Calculated properties

the gas-phase dissociative ionization e⁻ + BH2(NMe3) → BH(NMe3)⁺ + H + 2 e⁻ was studied in CCSD(T)//ωB97X-D3(BJ) (remark: not checked against measurements), where its 0 K thermochemical threshold energy equals 9.80 eV.
Within B2GP-PLYP-D3(BJ)//ωB97X-D3(BJ), the gas-phase dissociative ionization e⁻ + Ru(EtCp)Et → RuEt + EtCp⁺ + 2 e⁻ (remark: not checked against measurements; a species has a lower, rearranged form; a ground state's spin is unsure) is found to have a 0 K thermochemical threshold energy of 12.41 eV.